Computed values

SOGGA predicts that the (010) surface plane of MnPt2Zn8 [Immm] (film thickness 10.5 Å) (remark: not the ground state; doubtful) has a spin polarisation in the vicinity of the Fermi level of -15.79 %.
GGA-PBEsol predicts that the (11-20) surface of La2CoNiO6 [R-3] (10.9 Å film) (remark: doubtful) has a spin polarisation in the vicinity of the Fermi level of -61.62 %.
r²SCAN predicts that Ti6V2FePt3N3 [C2/m] has a spin polarisation in the vicinity of the Fermi level of 17.75 %, a maximum spin magnetic moment on a single atom of 2.270 μ_B and a mixing energy relative to Ti2VPtN and Ti2FePtN in the P4/mmm structure of -15.96 meV atom⁻¹.
vdW-DF-C09 predicts that a slab cut parallel to the (100) plane of TiCo2Al (roughly 9 angstroms thick, using the ordered phase's crystallographic axes, outermost aluminum atoms replaced by magnesium) has a spin polarisation in the vicinity of the Fermi level of -23.03 % and a maximum spin magnetic moment on a single atom of 0.985 μ_B.